DFT results

r2SCAN+rVV10 gives the reaction OH* + phenol → OPh* + H2O (surface group's replacement) on hydroxylated bixbyite In2O3(111), with 3.4 bridging OH per nm² (1.78 nm² cell) (remark: not checked against measurements; the product isn't quite the equation's) a ΔE_rxn from the separated reactants to the separated products of -0.59 eV, a reaction energy excluding product desorption (separated reactants to adsorbed products) of -1.84 eV and a desorption energy of the gas-phase product of 1.25 eV.

rev-vdW-DF2 predicts that the surface reaction Hf(NH₂)I₄_ads → Hf(NH₂)I₃_ads + I_ads on HfN(100), Hf/N termination (remark: this method puts whole depositions too far uphill) has a reaction energy with each species adsorbed separately of -0.90 eV.

RPBE//rev-vdW-DF2 predicts that the step SiIN(CH₃)₂* → N(CH₃)₂* + SiI* on the (131) surface of C54-TiSi₂ (a < b < c) with Si/Ti termination (remark: not checked against measurements; a bond is so stretched that an adsorbate may be little more than its pieces) has a reaction energy with each species adsorbed separately of 0.06 eV.

HSE06-D3(BJ)//r2SCAN+rVV10 predicts that the reaction O-H* + Si2Cl6 → O-Si(SiCl3)Cl2* + HCl (first ligand exchange; SiCl3 = trichlorosilyl) on OH/NH-terminated β-Si₃N₄(0001) (6.0 and 6.0 nm⁻², respectively) (1.50 nm² cell) (remark: not checked against measurements) has a ΔE_rxn (separated reactants → separated products) of -0.62 eV.

rev-vdW-DF2 predicts that the reaction Ni(tmeda)Cl2* → Ni(tmeda)Cl* + Cl* on Al-terminated Ni2Al3(10-11) (tmeda: tetramethylethylenediamine) (remark: this method puts whole depositions too far uphill) has a reaction energy with each species adsorbed separately of -0.62 eV.

rev-vdW-DF2 predicts that the reaction [CH3][N]1[SiH]2[N]([CH3])[C]12[CH3]* → [CH3][N]1[Si]2[N]([CH3])[C]12[CH3]* + H* on Ni(111) (remark: not checked against measurements) has a reaction energy with each species adsorbed separately of -0.30 eV.

rev-vdW-DF2//r2SCAN+rVV10 predicts that the reaction O-H* + O-TaCl4* → (O)2TaCl3* + HCl (later ligand exchange; following O-H* + TaCl5 → O-TaCl4* + HCl; the grafted Ta is bonded to one O and one OH of the surface) on a-InGaZnO₄ (6.9 OH/nm²) (1.16 nm² cell) (remark: not checked against measurements; one patch of a glass that a learned potential made) has a ΔE_rxn (to separated products) of 0.81 eV, an E_adsorbed products − E_reactants, before desorption of 0.64 eV and an E_des of the gas-phase product of 0.17 eV.

r2SCAN+rVV10//rev-vdW-DF2 predicts that the dissociation of AlH₂(hfac)* into AlH₂* and hfac* on Cu(111) (hfac: hexafluoroacetylacetonate) (remark: this method puts whole depositions too far uphill; a bond is so stretched that an adsorbate may be little more than its pieces) has a reaction energy with each species adsorbed separately of 1.60 eV.